Within HSE06@PBE, ordered CdSe0.75S0.25 [P-43m] is found to have a calculated width of the largest electronic gap close to EF of 1.497 eV and a calculated electronic gap between occupied and empty levels of 1.497 eV.
Within vdW-DF-C09, an As_Se center (3-fold site) in GeSb2Se2Te2 [R3m] (25% As) is found to have a calculated electronic gap between occupied and empty levels of 0.000 eV.